DFT results

PBEsol ΔSCF on HSE06 geometries predicts that a Si atom (bonded to 1 H at 1.47 Å and 3 O at 1.60 to 1.64 Å; bonded to the added H; 1.3 Å into the amorphous SiO2 from the interface) at an O vacancy with added 2 H (charge 0; 0.6 Å into the amorphous HfO2 from the interface) in a stack of bilayer of a-HfO₂ on top of a-SiO₂ (remark: atoms' shifts narrowly missed their lab check; one small model of the interface; includes a wider rearrangement of the stack; the frozen core made Si's shifts 12% too large in test molecules) has a Si 2p core-level shift with respect to the mean binding energy in the interior of a-SiO₂ without the defect of -0.27 eV, an initial-state Si 2p CLS vs. the mean line of the defect-free a-SiO₂ interior of 0.16 eV and a core-hole relaxation contribution to the Si 2p chemical shift vs. the defect-free a-SiO₂ interior average of -0.43 eV.
HSE06 ΔSCF predicts that a Si atom (bonded to 1 H at 1.47 Å, 1 O at 1.78 Å and 2 C at 1.85 Å; 0.7 Å from the defect's centre; 0.1 Å into the 4H-SiC from the interface) at a Si dangling bond (backed by three C) with added H (charge +1; spin moment 1 μB; 0.5 Å into the amorphous SiO2 from the interface) in a stack of SiO₂-covered 4H-SiC(11̄00) (remark: atoms' shifts narrowly missed their lab check; one small model of the interface; the mean of any spin-split line; the defect has rebonded away from its first site; the frozen core made Si's shifts 12% too large in test molecules) has a ΔEB(Si 2p) relative to the same atom in the defect-free system of 1.99 eV.